Relaxed structures from a DFT study of Al(N(CH3)2)3 adsorbed on Al-terminated RuAl(100) precovered with 1.9 acac per nm²

They can include metastable forms and reference structures, such as a clean host or a free molecule. Learned potentials proposed many of the starting structures, and made any amorphous part.

A slab (Al73C21H39N3O6Ru54), relaxed in rev-vdW-DF2 with the first 72 atoms held:
196
Lattice="12.6974 0 0 0 12.6974 0 0 0 27.5" pbc="T T F"
Al 0 0 6
Al 4.233 0 6
Al 8.465 0 6
Al 2.116 2.116 6
Al 6.349 2.116 6
Al 10.581 2.116 6
Al 0 4.233 6
Al 4.233 4.233 6
Al 8.465 4.233 6
Al 2.116 6.349 6
Al 6.349 6.349 6
Al 10.581 6.349 6
Al 0 8.465 6
Al 4.233 8.465 6
Al 8.465 8.465 6
Al 2.116 10.581 6
Al 6.349 10.581 6
Al 10.581 10.581 6
Ru 2.116 0 7.496
Ru 6.349 0 7.496
Ru 10.581 0 7.496
Ru 0 2.116 7.496
Ru 4.233 2.116 7.496
Ru 8.465 2.116 7.496
Ru 2.116 4.233 7.496
Ru 6.349 4.233 7.496
Ru 10.581 4.233 7.496
Ru 0 6.349 7.496
Ru 4.233 6.349 7.496
Ru 8.465 6.349 7.496
Ru 2.116 8.465 7.496
Ru 6.349 8.465 7.496
Ru 10.581 8.465 7.496
Ru 0 10.581 7.496
Ru 4.233 10.581 7.496
Ru 8.465 10.581 7.496
Al 0 0 8.993
Al 4.233 0 8.993
Al 8.465 0 8.993
Al 2.116 2.116 8.993
Al 6.349 2.116 8.993
Al 10.581 2.116 8.993
Al 0 4.233 8.993
Al 4.233 4.233 8.993
Al 8.465 4.233 8.993
Al 2.116 6.349 8.993
Al 6.349 6.349 8.993
Al 10.581 6.349 8.993
Al 0 8.465 8.993
Al 4.233 8.465 8.993
Al 8.465 8.465 8.993
Al 2.116 10.581 8.993
Al 6.349 10.581 8.993
Al 10.581 10.581 8.993
Ru 2.116 0 10.489
Ru 6.349 0 10.489
Ru 10.581 0 10.489
Ru 0 2.116 10.489
Ru 4.233 2.116 10.489
Ru 8.465 2.116 10.489
Ru 2.116 4.233 10.489
Ru 6.349 4.233 10.489
Ru 10.581 4.233 10.489
Ru 0 6.349 10.489
Ru 4.233 6.349 10.489
Ru 8.465 6.349 10.489
Ru 2.116 8.465 10.489
Ru 6.349 8.465 10.489
Ru 10.581 8.465 10.489
Ru 0 10.581 10.489
Ru 4.233 10.581 10.489
Ru 8.465 10.581 10.489
Al 2.12 2.099 11.924
Al 8.459 4.228 11.948
Al 12.687 4.248 11.936
Al 4.253 4.251 11.937
Al 8.469 0 11.979
Al 6.363 2.106 11.971
Al 10.572 2.109 11.961
Al 2.114 6.385 11.989
Al 6.336 6.356 11.963
Al 10.594 6.358 11.954
Al 0.023 8.471 12.016
Al 4.204 8.466 12.005
Al 8.455 8.478 11.977
Al 2.122 10.547 11.972
Al 6.355 10.578 11.971
Al 10.574 10.582 11.965
Al 4.241 12.685 11.95
Al 12.684 12.687 11.961
Ru 2.123 4.196 13.42
Ru 2.095 0.02 13.485
Ru 10.581 0.031 13.528
Ru 4.258 2.104 13.491
Ru 8.47 2.106 13.537
Ru 12.688 2.096 13.495
Ru 6.361 4.208 13.512
Ru 10.574 4.214 13.472
Ru 8.459 6.37 13.488
Ru 10.552 8.465 13.546
Ru 4.272 10.561 13.515
Ru 8.442 10.588 13.529
Ru 12.688 10.596 13.522
Ru 6.375 12.694 13.53
Ru 0.009 6.375 13.56
Ru 4.224 6.389 13.551
Ru 6.346 8.485 13.565
Ru 2.106 8.401 13.917
Al 2.126 2.133 14.732
Al 4.244 4.215 14.687
Al 8.477 4.242 14.742
Al 12.694 4.205 14.684
Al 6.354 6.337 14.749
Al 10.568 6.316 14.737
Al 10.549 10.618 14.743
Al 2.13 10.661 14.698
Al 4.237 12.686 14.721
Al 8.48 0.011 14.929
Al 12.677 0.025 14.93
Al 6.365 2.084 14.933
Al 10.584 2.127 14.916
Al 2.128 6.086 14.869
Al 8.444 8.48 14.948
Al 12.546 8.546 14.973
Al 4.331 8.561 15.026
Al 6.391 10.614 14.952
Al 2.043 8.055 16.487
O 10.658 2.249 16.744
O 8.493 0.101 16.758
O 0.057 0.209 16.768
O 6.298 2.058 16.767
O 8.392 8.192 16.766
O 6.553 10.528 16.777
N 2.189 6.129 16.916
H 2.72 10.69 16.923
H 0.134 5.625 17.045
H 4.306 5.923 16.982
N 0.226 8.634 17.036
H 0.787 10.7 17.007
N 3.728 8.807 17.112
H 3.391 4.417 17.224
H 11.647 6.943 17.314
H 1.255 4.306 17.409
C 3.408 5.507 17.447
H 4.397 10.812 17.44
H 2.605 0.366 17.487
C 1.084 5.389 17.533
C 3.492 10.2 17.538
H 11.843 10.398 17.542
C 0.571 1.032 17.641
H 10.607 4.726 17.573
C 0.178 10.002 17.586
C 11.419 2.755 17.667
H 5.246 7.419 17.705
C 6.928 2.429 17.839
H 6.357 4.479 17.841
C 11.932 7.872 17.821
C 8.757 0.684 17.868
H 11.016 8.48 17.912
C 8.291 8.439 18.023
C 6.965 10.586 17.993
H 10.728 12.601 18.047
C 12.649 2.213 18.071
C 4.61 8.201 18.139
C 1.865 0.598 18.275
C 10.861 3.973 18.345
H 6.049 12.514 18.251
C 8.05 1.797 18.374
C 6.333 3.619 18.539
H 3.477 5.611 18.547
H 9.529 6.745 18.539
H 5.289 8.959 18.547
H 0.999 5.602 18.617
C 7.789 9.62 18.594
H 0.507 10.022 18.644
H 3.128 10.236 18.583
C 9.845 0.052 18.688
H 5.271 3.427 18.765
H 9.908 3.72 18.836
H 12.29 7.633 18.84
H 2.282 1.362 18.943
H 0.466 2.751 18.87
H 7.817 6.575 18.942
C 8.659 7.291 18.93
C 6.368 11.663 18.867
H 1.711 12.365 18.852
H 4.037 7.773 18.981
H 9.514 11.749 19.018
H 11.546 4.41 19.084
H 8.399 2.179 19.334
H 5.481 11.267 19.392
H 6.863 3.885 19.463
H 10.118 0.651 19.567
H 7.072 12.005 19.636
H 7.904 9.711 19.677
H 8.847 7.613 19.963

A slab (Al73C21H39N3O6Ru54), relaxed in rev-vdW-DF2 with the first 72 atoms held:
196
Lattice="12.6974 0 0 0 12.6974 0 0 0 27.5" pbc="T T F"
Al 0 0 6
Al 4.233 0 6
Al 8.465 0 6
Al 2.116 2.116 6
Al 6.349 2.116 6
Al 10.581 2.116 6
Al 0 4.233 6
Al 4.233 4.233 6
Al 8.465 4.233 6
Al 2.116 6.349 6
Al 6.349 6.349 6
Al 10.581 6.349 6
Al 0 8.465 6
Al 4.233 8.465 6
Al 8.465 8.465 6
Al 2.116 10.581 6
Al 6.349 10.581 6
Al 10.581 10.581 6
Ru 2.116 0 7.496
Ru 6.349 0 7.496
Ru 10.581 0 7.496
Ru 0 2.116 7.496
Ru 4.233 2.116 7.496
Ru 8.465 2.116 7.496
Ru 2.116 4.233 7.496
Ru 6.349 4.233 7.496
Ru 10.581 4.233 7.496
Ru 0 6.349 7.496
Ru 4.233 6.349 7.496
Ru 8.465 6.349 7.496
Ru 2.116 8.465 7.496
Ru 6.349 8.465 7.496
Ru 10.581 8.465 7.496
Ru 0 10.581 7.496
Ru 4.233 10.581 7.496
Ru 8.465 10.581 7.496
Al 0 0 8.993
Al 4.233 0 8.993
Al 8.465 0 8.993
Al 2.116 2.116 8.993
Al 6.349 2.116 8.993
Al 10.581 2.116 8.993
Al 0 4.233 8.993
Al 4.233 4.233 8.993
Al 8.465 4.233 8.993
Al 2.116 6.349 8.993
Al 6.349 6.349 8.993
Al 10.581 6.349 8.993
Al 0 8.465 8.993
Al 4.233 8.465 8.993
Al 8.465 8.465 8.993
Al 2.116 10.581 8.993
Al 6.349 10.581 8.993
Al 10.581 10.581 8.993
Ru 2.116 0 10.489
Ru 6.349 0 10.489
Ru 10.581 0 10.489
Ru 0 2.116 10.489
Ru 4.233 2.116 10.489
Ru 8.465 2.116 10.489
Ru 2.116 4.233 10.489
Ru 6.349 4.233 10.489
Ru 10.581 4.233 10.489
Ru 0 6.349 10.489
Ru 4.233 6.349 10.489
Ru 8.465 6.349 10.489
Ru 2.116 8.465 10.489
Ru 6.349 8.465 10.489
Ru 10.581 8.465 10.489
Ru 0 10.581 10.489
Ru 4.233 10.581 10.489
Ru 8.465 10.581 10.489
Al 2.113 2.095 11.93
Al 6.362 2.138 11.949
Al 8.46 4.238 11.946
Al 12.688 4.245 11.938
Al 4.253 4.259 11.947
Al 4.197 12.686 11.949
Al 8.482 0.001 11.967
Al 10.58 2.105 11.958
Al 2.128 6.387 12.003
Al 6.337 6.366 11.994
Al 10.592 6.356 11.96
Al 0.027 8.47 12.019
Al 4.21 8.465 12.028
Al 8.452 8.458 11.976
Al 2.123 10.547 11.982
Al 6.346 10.546 11.962
Al 10.589 10.582 11.961
Al 12.685 12.688 11.974
Ru 2.124 4.198 13.423
Ru 6.322 12.696 13.392
Ru 2.102 0.018 13.511
Ru 10.565 0.025 13.536
Ru 4.262 2.092 13.48
Ru 8.467 2.098 13.503
Ru 12.677 2.094 13.51
Ru 6.361 4.229 13.51
Ru 10.577 4.206 13.473
Ru 8.457 6.375 13.509
Ru 10.556 8.465 13.546
Ru 4.284 10.594 13.516
Ru 8.443 10.575 13.466
Ru 12.691 10.594 13.528
Ru 0.012 6.371 13.565
Ru 4.258 6.392 13.592
Ru 6.359 8.491 13.608
Ru 2.123 8.399 13.915
Al 2.128 2.127 14.722
Al 4.251 4.198 14.696
Al 8.476 4.222 14.719
Al 12.693 4.204 14.692
Al 10.562 6.311 14.745
Al 10.536 10.617 14.739
Al 2.144 10.656 14.711
Al 12.672 0.019 14.934
Al 6.379 2.067 14.851
Al 10.553 2.107 14.922
Al 2.14 6.089 14.883
Al 6.388 6.343 14.911
Al 4.245 12.696 14.884
Al 8.397 12.694 14.899
Al 8.456 8.484 14.983
Al 12.565 8.537 14.975
Al 4.345 8.595 15.049
Al 6.407 10.663 14.965
Al 2.077 8.059 16.521
O 6.688 11.221 16.644
O 4.363 0.275 16.678
O 6.651 6.324 16.712
O 12.572 0.234 16.765
O 10.448 2.28 16.751
O 8.531 8.614 16.84
H 2.867 10.803 16.844
C 7.481 12.418 16.758
N 2.18 6.121 16.926
H 4.304 6.071 16.952
N 0.249 8.602 17.023
H 0.167 5.431 17.07
N 3.755 8.854 17.136
H 0.82 10.66 17.064
C 6.652 0.908 17.155
C 5.275 1.021 17.284
H 3.514 4.516 17.259
H 11.778 6.836 17.28
H 1.406 4.233 17.476
C 3.45 5.608 17.452
C 3.562 10.271 17.517
H 11.848 10.361 17.532
H 4.514 10.819 17.483
H 9.234 11.398 17.517
H 7.1 3.895 17.637
C 1.137 5.302 17.564
C 0.178 9.955 17.603
H 7.208 1.649 17.743
H 2.31 0.298 17.812
C 0.262 0.929 17.781
H 3.865 2.576 17.784
C 11.113 2.655 17.791
C 7.284 6.012 17.791
C 11.988 7.783 17.79
C 8.564 12.218 17.817
H 9.175 0.429 17.933
H 10.235 4.607 17.874
H 5.103 7.385 17.929
H 11.036 8.327 17.854
C 8.539 8.172 18.041
C 4.708 8.368 18.165
H 5.562 9.067 18.208
C 4.667 1.987 18.261
C 12.306 2.08 18.251
C 6.93 4.687 18.389
C 8.153 6.875 18.449
C 1.471 0.43 18.517
H 3.528 5.752 18.547
H 3.131 10.341 18.535
C 10.489 3.782 18.565
H 5.854 4.674 18.619
H 1.025 5.536 18.64
H 5.406 2.649 18.721
H 0.473 9.942 18.67
H 12.34 7.573 18.817
H 9.771 9.786 18.803
H 8.119 11.96 18.8
H 9.537 3.435 18.998
H 1.257 12.14 18.956
H 4.193 1.398 19.064
H 0.034 2.531 19.149
C 8.953 9.13 19.125
H 4.236 8.343 19.166
H 1.775 1.11 19.321
H 7.494 4.461 19.302
H 8.094 9.786 19.345
H 11.132 4.155 19.373
H 8.453 6.58 19.456
H 9.231 8.603 20.047

A slab (Al73C21H39N3O6Ru54), relaxed in rev-vdW-DF2 with the first 72 atoms held:
196
Lattice="12.6974 0 0 0 12.6974 0 0 0 27.5" pbc="T T F"
Al 0 0 6
Al 4.233 0 6
Al 8.465 0 6
Al 2.116 2.116 6
Al 6.349 2.116 6
Al 10.581 2.116 6
Al 0 4.233 6
Al 4.233 4.233 6
Al 8.465 4.233 6
Al 2.116 6.349 6
Al 6.349 6.349 6
Al 10.581 6.349 6
Al 0 8.465 6
Al 4.233 8.465 6
Al 8.465 8.465 6
Al 2.116 10.581 6
Al 6.349 10.581 6
Al 10.581 10.581 6
Ru 2.116 0 7.496
Ru 6.349 0 7.496
Ru 10.581 0 7.496
Ru 0 2.116 7.496
Ru 4.233 2.116 7.496
Ru 8.465 2.116 7.496
Ru 2.116 4.233 7.496
Ru 6.349 4.233 7.496
Ru 10.581 4.233 7.496
Ru 0 6.349 7.496
Ru 4.233 6.349 7.496
Ru 8.465 6.349 7.496
Ru 2.116 8.465 7.496
Ru 6.349 8.465 7.496
Ru 10.581 8.465 7.496
Ru 0 10.581 7.496
Ru 4.233 10.581 7.496
Ru 8.465 10.581 7.496
Al 0 0 8.993
Al 4.233 0 8.993
Al 8.465 0 8.993
Al 2.116 2.116 8.993
Al 6.349 2.116 8.993
Al 10.581 2.116 8.993
Al 0 4.233 8.993
Al 4.233 4.233 8.993
Al 8.465 4.233 8.993
Al 2.116 6.349 8.993
Al 6.349 6.349 8.993
Al 10.581 6.349 8.993
Al 0 8.465 8.993
Al 4.233 8.465 8.993
Al 8.465 8.465 8.993
Al 2.116 10.581 8.993
Al 6.349 10.581 8.993
Al 10.581 10.581 8.993
Ru 2.116 0 10.489
Ru 6.349 0 10.489
Ru 10.581 0 10.489
Ru 0 2.116 10.489
Ru 4.233 2.116 10.489
Ru 8.465 2.116 10.489
Ru 2.116 4.233 10.489
Ru 6.349 4.233 10.489
Ru 10.581 4.233 10.489
Ru 0 6.349 10.489
Ru 4.233 6.349 10.489
Ru 8.465 6.349 10.489
Ru 2.116 8.465 10.489
Ru 6.349 8.465 10.489
Ru 10.581 8.465 10.489
Ru 0 10.581 10.489
Ru 4.233 10.581 10.489
Ru 8.465 10.581 10.489
Al 2.119 2.094 11.927
Al 4.251 4.249 11.937
Al 12.673 4.246 11.945
Al 8.469 0.03 11.974
Al 6.364 2.109 11.97
Al 10.573 2.111 11.973
Al 8.467 4.228 11.959
Al 2.112 6.383 11.988
Al 6.336 6.36 11.957
Al 10.594 6.351 11.961
Al 0.038 8.475 12.016
Al 4.197 8.472 12.003
Al 8.462 8.455 11.954
Al 2.112 10.543 11.989
Al 6.337 10.583 11.963
Al 10.595 10.584 11.966
Al 4.236 12.683 11.953
Al 12.69 12.68 11.967
Ru 2.12 4.188 13.423
Ru 8.465 10.607 13.431
Ru 2.097 0.011 13.491
Ru 6.371 0.006 13.521
Ru 10.582 0.004 13.521
Ru 4.261 2.106 13.497
Ru 8.473 2.135 13.538
Ru 12.68 2.088 13.498
Ru 6.375 4.218 13.498
Ru 10.544 4.207 13.523
Ru 8.46 6.335 13.492
Ru 4.215 6.39 13.541
Ru 10.593 8.492 13.537
Ru 4.271 10.564 13.537
Ru 0.011 6.377 13.554
Ru 6.332 8.498 13.554
Ru 12.651 10.59 13.562
Ru 2.114 8.389 13.937
Al 2.122 2.123 14.73
Al 4.263 4.227 14.677
Al 12.675 4.203 14.68
Al 6.34 6.343 14.726
Al 10.573 6.339 14.733
Al 8.467 8.481 14.725
Al 2.109 10.651 14.713
Al 4.241 12.689 14.731
Al 8.48 0.035 14.916
Al 12.671 0.007 14.926
Al 6.386 2.112 14.925
Al 10.576 2.092 14.937
Al 8.449 4.23 14.934
Al 2.117 6.064 14.876
Al 6.459 10.627 14.924
Al 10.475 10.621 14.92
Al 12.573 8.548 15.017
Al 4.341 8.552 15.027
Al 2.097 7.999 16.518
O 0.033 0.123 16.762
O 6.403 2.198 16.764
O 10.622 2.15 16.781
O 8.352 4.42 16.754
O 6.801 10.707 16.772
O 10.134 10.697 16.768
N 2.145 6.067 16.926
H 0.066 5.638 17.03
H 4.248 5.755 16.976
H 3.017 10.686 16.98
C 8.478 12.49 16.972
N 0.292 8.587 17.07
N 3.854 8.717 17.093
H 1.058 10.579 17.058
H 3.262 4.322 17.326
H 1.134 4.268 17.392
H 11.599 6.988 17.378
H 8.476 0.751 17.519
C 1.002 5.359 17.523
C 3.338 5.417 17.481
H 5.249 7.158 17.546
H 4.686 10.618 17.548
C 7.379 11.626 17.489
C 9.589 11.638 17.48
H 2.5 0.202 17.646
H 8.006 6.902 17.594
C 3.717 10.102 17.593
C 0.463 0.844 17.747
C 7.598 4.808 17.728
C 0.417 9.931 17.669
H 12.136 10.422 17.711
H 3.979 2.111 17.76
C 11.278 2.518 17.829
C 5.962 2.875 17.774
C 11.961 7.893 17.88
H 10.56 4.515 17.983
C 4.861 8.084 17.98
H 11.093 8.565 17.998
H 5.716 8.77 18.092
C 6.482 4.103 18.214
C 12.5 1.968 18.253
C 1.725 0.37 18.415
C 7.999 6.109 18.368
C 4.796 2.258 18.491
C 10.667 3.628 18.632
H 0.913 5.558 18.608
H 3.438 5.592 18.57
H 3.345 10.11 18.636
H 9.033 6.043 18.745
H 0.841 9.869 18.692
H 11.195 11.994 18.848
H 5.066 1.255 18.859
H 9.642 3.355 18.934
H 12.335 7.62 18.884
C 6.909 11.725 18.911
H 5.808 11.774 18.946
C 10.112 11.79 18.878
H 1.551 12.099 18.912
H 4.45 7.864 18.983
H 0.247 2.423 19.139
H 5.985 4.545 19.079
H 2.096 1.084 19.161
H 7.334 6.407 19.189
H 4.433 2.866 19.33
H 7.32 12.608 19.417
H 9.623 12.612 19.412
H 11.26 3.879 19.52
H 7.197 10.827 19.493
H 9.977 10.857 19.459

A slab (Al73C21H39N3O6Ru54), relaxed in rev-vdW-DF2 with the first 72 atoms held:
196
Lattice="12.6974 0 0 0 12.6974 0 0 0 27.5" pbc="T T F"
Al 0 0 6
Al 4.233 0 6
Al 8.465 0 6
Al 2.116 2.116 6
Al 6.349 2.116 6
Al 10.581 2.116 6
Al 0 4.233 6
Al 4.233 4.233 6
Al 8.465 4.233 6
Al 2.116 6.349 6
Al 6.349 6.349 6
Al 10.581 6.349 6
Al 0 8.465 6
Al 4.233 8.465 6
Al 8.465 8.465 6
Al 2.116 10.581 6
Al 6.349 10.581 6
Al 10.581 10.581 6
Ru 2.116 0 7.496
Ru 6.349 0 7.496
Ru 10.581 0 7.496
Ru 0 2.116 7.496
Ru 4.233 2.116 7.496
Ru 8.465 2.116 7.496
Ru 2.116 4.233 7.496
Ru 6.349 4.233 7.496
Ru 10.581 4.233 7.496
Ru 0 6.349 7.496
Ru 4.233 6.349 7.496
Ru 8.465 6.349 7.496
Ru 2.116 8.465 7.496
Ru 6.349 8.465 7.496
Ru 10.581 8.465 7.496
Ru 0 10.581 7.496
Ru 4.233 10.581 7.496
Ru 8.465 10.581 7.496
Al 0 0 8.993
Al 4.233 0 8.993
Al 8.465 0 8.993
Al 2.116 2.116 8.993
Al 6.349 2.116 8.993
Al 10.581 2.116 8.993
Al 0 4.233 8.993
Al 4.233 4.233 8.993
Al 8.465 4.233 8.993
Al 2.116 6.349 8.993
Al 6.349 6.349 8.993
Al 10.581 6.349 8.993
Al 0 8.465 8.993
Al 4.233 8.465 8.993
Al 8.465 8.465 8.993
Al 2.116 10.581 8.993
Al 6.349 10.581 8.993
Al 10.581 10.581 8.993
Ru 2.116 0 10.489
Ru 6.349 0 10.489
Ru 10.581 0 10.489
Ru 0 2.116 10.489
Ru 4.233 2.116 10.489
Ru 8.465 2.116 10.489
Ru 2.116 4.233 10.489
Ru 6.349 4.233 10.489
Ru 10.581 4.233 10.489
Ru 0 6.349 10.489
Ru 4.233 6.349 10.489
Ru 8.465 6.349 10.489
Ru 2.116 8.465 10.489
Ru 6.349 8.465 10.489
Ru 10.581 8.465 10.489
Ru 0 10.581 10.489
Ru 4.233 10.581 10.489
Ru 8.465 10.581 10.489
Al 12.688 0.017 11.948
Al 8.465 4.231 11.95
Al 6.352 6.343 11.944
Al 4.227 8.476 11.949
Al 2.137 10.573 11.944
Al 4.263 0 12.008
Al 2.117 2.131 11.954
Al 6.338 2.087 11.981
Al 10.582 2.117 11.954
Al -0.001 4.239 11.985
Al 4.224 4.222 11.97
Al 2.11 6.342 11.964
Al 10.599 6.353 11.981
Al 12.691 8.446 11.963
Al 8.482 8.469 11.953
Al 6.356 10.622 12.006
Al 10.556 10.575 11.965
Al 8.441 12.684 11.983
Ru 12.668 10.582 13.44
Ru 2.08 0.002 13.478
Ru 4.232 2.113 13.525
Ru 8.446 2.101 13.478
Ru 12.685 2.118 13.527
Ru 6.327 4.245 13.517
Ru 2.107 4.268 13.523
Ru 10.595 4.25 13.524
Ru 4.222 6.329 13.509
Ru 8.489 6.337 13.506
Ru 2.093 8.43 13.491
Ru 6.358 8.462 13.468
Ru 10.611 8.47 13.526
Ru 8.47 10.578 13.533
Ru 10.611 12.674 13.517
Ru 0.017 6.357 13.565
Ru 4.267 10.607 13.553
Ru 6.311 12.67 14.034
Al 2.096 2.148 14.72
Al 10.57 2.121 14.738
Al 8.471 4.217 14.742
Al 6.354 6.376 14.739
Al 8.501 8.447 14.734
Al 4.214 8.454 14.697
Al 2.089 10.552 14.671
Al 6.343 2.229 14.818
Al 8.586 12.689 14.796
Al 0.004 4.246 14.932
Al 4.191 4.235 14.908
Al 10.614 6.365 14.924
Al 0.014 8.516 14.893
Al 0.016 12.653 14.885
Al 3.994 0.025 14.959
Al 2.126 6.351 14.958
Al 6.392 10.38 14.978
Al 10.607 10.565 14.96
O 4.217 4.283 16.741
O 10.643 6.304 16.748
O 12.674 8.822 16.745
O 12.651 12.425 16.742
Al 6.044 12.48 16.66
O 0.052 4.236 16.754
O 2.263 6.42 16.798
N 4.094 0.016 16.977
H 8.472 1.645 17.025
N 6.394 10.521 16.988
C 11.014 10.605 17.042
H 3.277 10.753 17.093
H 4.405 2.111 17.176
H 4.59 9.404 17.176
H 8.387 11.204 17.158
H 2.709 1.594 17.337
H 8.187 9.454 17.425
C 11.829 9.433 17.491
C 11.81 11.793 17.486
C 3.761 1.32 17.569
H 6.702 4.229 17.635
C 7.723 10.449 17.601
C 3.224 11.715 17.62
H 2.175 12.057 17.589
C 4.696 4.933 17.749
H 6.059 8.54 17.666
C 5.559 9.529 17.678
H 10.129 10.597 17.695
C 2.953 6.747 17.831
C 10.391 5.745 17.879
H 8.288 6.07 17.864
N 6.863 0.715 18.029
C 8.15 1.37 18.044
C 12.385 4.199 17.979
H 2.113 8.709 18
C 4.134 6.109 18.257
C 5.903 4.321 18.396
H 8.949 0.733 18.491
H 0.698 2.385 18.497
C 11.223 4.804 18.502
H 8.132 2.309 18.64
C 9.135 6.216 18.558
H 3.859 1.296 18.671
H 5.679 3.289 18.714
H 9.195 7.301 18.744
C 2.409 7.878 18.659
H 5.372 9.809 18.733
H 7.673 10.624 18.692
H 3.504 11.547 18.679
H 1.607 3.862 18.845
H 11.665 0.695 18.901
C 0.6 3.414 18.884
H 11.89 7.863 18.948
C 11.71 8.947 18.906
C 11.709 12.291 18.898
H 4.61 6.525 19.146
H 1.486 7.541 19.158
H 6.271 4.901 19.252
H 10.721 9.186 19.326
C 6.435 0.426 19.384
H 3.12 8.22 19.422
H 10.832 11.884 19.419
H 5.498 12.545 19.396
H 10.968 4.542 19.529
H 8.933 5.693 19.501
H 12.61 12.008 19.477
H 12.46 9.433 19.56
H 0.253 3.387 19.924
H 7.194 12.534 19.947
H 6.263 1.352 19.977

A slab (Al73C21H39N3O6Ru54), relaxed in rev-vdW-DF2 with the first 72 atoms held:
196
Lattice="12.6974 0 0 0 12.6974 0 0 0 35" pbc="T T F"
Al 0 0 6
Al 4.233 0 6
Al 8.465 0 6
Al 2.116 2.116 6
Al 6.349 2.116 6
Al 10.581 2.116 6
Al 0 4.233 6
Al 4.233 4.233 6
Al 8.465 4.233 6
Al 2.116 6.349 6
Al 6.349 6.349 6
Al 10.581 6.349 6
Al 0 8.465 6
Al 4.233 8.465 6
Al 8.465 8.465 6
Al 2.116 10.581 6
Al 6.349 10.581 6
Al 10.581 10.581 6
Ru 2.116 0 7.496
Ru 6.349 0 7.496
Ru 10.581 0 7.496
Ru 0 2.116 7.496
Ru 4.233 2.116 7.496
Ru 8.465 2.116 7.496
Ru 2.116 4.233 7.496
Ru 6.349 4.233 7.496
Ru 10.581 4.233 7.496
Ru 0 6.349 7.496
Ru 4.233 6.349 7.496
Ru 8.465 6.349 7.496
Ru 2.116 8.465 7.496
Ru 6.349 8.465 7.496
Ru 10.581 8.465 7.496
Ru 0 10.581 7.496
Ru 4.233 10.581 7.496
Ru 8.465 10.581 7.496
Al 0 0 8.993
Al 4.233 0 8.993
Al 8.465 0 8.993
Al 2.116 2.116 8.993
Al 6.349 2.116 8.993
Al 10.581 2.116 8.993
Al 0 4.233 8.993
Al 4.233 4.233 8.993
Al 8.465 4.233 8.993
Al 2.116 6.349 8.993
Al 6.349 6.349 8.993
Al 10.581 6.349 8.993
Al 0 8.465 8.993
Al 4.233 8.465 8.993
Al 8.465 8.465 8.993
Al 2.116 10.581 8.993
Al 6.349 10.581 8.993
Al 10.581 10.581 8.993
Ru 2.116 0 10.489
Ru 6.349 0 10.489
Ru 10.581 0 10.489
Ru 0 2.116 10.489
Ru 4.233 2.116 10.489
Ru 8.465 2.116 10.489
Ru 2.116 4.233 10.489
Ru 6.349 4.233 10.489
Ru 10.581 4.233 10.489
Ru 0 6.349 10.489
Ru 4.233 6.349 10.489
Ru 8.465 6.349 10.489
Ru 2.116 8.465 10.489
Ru 6.349 8.465 10.489
Ru 10.581 8.465 10.489
Ru 0 10.581 10.489
Ru 4.233 10.581 10.489
Ru 8.465 10.581 10.489
Al 4.233 0.002 11.964
Al 8.473 0.001 11.972
Al 2.119 2.117 11.957
Al 6.353 2.116 11.953
Al 10.575 2.108 11.957
Al 0.005 4.232 11.959
Al 4.23 4.237 11.964
Al 8.461 4.226 11.96
Al 6.346 6.344 11.953
Al 10.588 6.35 11.958
Al 2.115 6.352 11.972
Al 0.003 8.469 11.96
Al 4.226 8.466 11.956
Al 8.467 8.468 11.951
Al 2.109 10.577 11.98
Al 6.343 10.586 11.958
Al 10.585 10.586 11.971
Al 12.693 12.69 11.972
Ru 6.372 0.001 13.524
Ru 4.237 2.147 13.511
Ru 8.465 2.092 13.532
Ru 12.695 2.091 13.496
Ru 6.33 4.235 13.528
Ru 10.579 4.233 13.527
Ru 2.135 4.252 13.54
Ru 0.024 6.343 13.537
Ru 4.215 6.332 13.527
Ru 8.466 6.347 13.532
Ru 2.117 8.465 13.531
Ru 6.349 8.464 13.495
Ru 10.577 8.483 13.508
Ru 4.208 10.585 13.543
Ru 8.477 10.601 13.525
Ru 12.689 10.603 13.54
Ru 2.102 12.68 13.534
Ru 10.582 12.674 13.546
Al 4.235 0.031 14.75
Al 2.115 2.114 14.737
Al -0.001 8.482 14.746
Al 6.346 2.115 14.76
Al 10.588 2.094 14.752
Al 0.017 4.2 14.755
Al 8.446 4.212 14.764
Al 6.329 6.353 14.759
Al 10.601 6.37 14.76
Al 4.23 8.45 14.754
Al 8.464 8.487 14.754
Al 6.348 10.581 14.754
Al 4.228 4.249 14.947
Al 2.133 6.365 14.949
Al 2.08 10.569 14.945
Al 10.582 10.58 14.932
Al 12.692 12.69 14.939
Al 8.489 12.68 14.957
O 10.448 10.546 16.742
O 0.026 0.055 16.771
O 4.227 4.283 16.774
O 2.163 6.372 16.777
O 2.035 10.63 16.781
O 8.42 12.666 16.782
H 4.512 10.722 17.738
C 0.684 0.406 17.823
C 2.463 11.307 17.797
H 4.152 1.895 17.921
H 0.115 2.461 17.902
C 3.608 3.956 17.858
C 1.855 5.777 17.877
C 8.797 0 18.01
H 12.525 6.426 18.011
C 10.585 10.913 17.961
H 12.565 10.161 18.188
C 1.849 12.469 18.292
H 8.14 1.988 18.442
C 2.49 4.628 18.378
C 3.685 10.75 18.471
C 0.111 1.578 18.568
C 4.188 2.777 18.587
C 0.731 6.411 18.649
C 9.812 11.913 18.579
C 11.616 10.153 18.748
H 6.965 0.727 18.842
H 11.753 1.368 18.81
H 5.253 2.969 18.801
H 11.298 9.099 18.829
H 3.5 9.704 18.765
C 8.039 0.976 18.872
H 0.98 7.464 18.861
H 2.292 0.198 19.193
H 2.107 4.252 19.328
H 3.995 11.33 19.35
H 0.661 1.815 19.487
H 3.663 2.549 19.523
H 0.508 5.893 19.59
H 10.004 12.078 19.64
H 11.774 10.56 19.755
H 8.381 0.983 19.914
H 11.396 6.82 21.29
H 11.151 8.581 21.411
C 11.59 7.712 21.921
H 12.691 7.854 21.946
H 10.776 11.492 21.935
H 8.324 11.56 22.396
H 11.813 10.488 22.986
C 10.909 11.114 22.971
N 11.031 7.556 23.251
H 11.342 5.454 23.391
N 9.75 10.368 23.423
C 8.545 11.176 23.413
H 11.101 11.999 23.612
H 7.675 10.588 23.741
C 11.567 6.394 23.936
Al 9.804 8.657 23.947
H 12.67 6.454 24.036
H 8.631 12.057 24.08
H 8.668 6.062 24.425
H 11.146 6.305 24.948
H 7.094 6.572 25.088
N 8.623 8.046 25.143
C 8.192 6.662 25.214
H 6.883 8.879 26.043
H 8.341 9.908 26.097
H 8.443 6.2 26.191
C 7.986 8.869 26.155
H 8.203 8.497 27.177
